First-principles data

Q: What does r2SCAN+rVV10 give for AlGe2Se [P-3m1, no. 164]?
A: The atomic volume is 23.9 Å^3/atom.